| crystal | case | theory | remark | ¹⁷O quadrupolar coupling constant C_Q [MHz] |
|---|---|---|---|---|
| a-InGaZnO4 model prepared by cooling at 3 K/ps | O atom (bonded to 2 Ga and 2 Zn; to 2 Ga and 1 Zn without the defect; 3.68 Å from the defect) at interstitial H (charge -1; as a hydroxyl; nearest metals Ga at 2.4 Å, Zn at 2.5 Å, Zn at 2.6 Å, In at 2.7 Å and In at 2.8 Å) | LAK on r2SCAN geometries | such values missed their lab check; a learned potential made the glass; metals trap two of the electrons, and in HSE06 such forms are almost never as stable as charge +1; includes a lasting rearrangement of the glass | 2.74 |
| amorphous In-Ga-Zn-O (In:Ga:Zn = 4:2:3) | O atom (bonded to 1 Ga and 2 Zn; 3.78 Å from the defect) at interstitial H (charge -1; as H on metal; nearest metals Ga at 1.6 Å, Zn at 2.0 Å, In at 2.7 Å, Zn at 3.0 Å and Zn at 3.3 Å) | LAK on r2SCAN geometries | such values missed their lab check; a learned potential made the glass; usually not the lowest form at this charge | 4.08 |